fluorinated m-HfO<sub>2</sub>(-111) at a coverage of 18.3 F atoms nm⁻², surface F atom (bonded to Hf, and to Ta of the adsorbate; 0.1 Å above the adsorbate-free surface's top heavy atom) beside intact adsorbed TaCl5, surface concentration Γ = 0.76 nm⁻²; r2SCAN+rVV10 (remark: the surface is metastable, as it has a lower form; partly dissociated, with a bond stretched by over 18%; a bond of the surface opens); bond length F-Hf: 2.08 Å; bond length F-Ta (to the adsorbate): 2.07 Å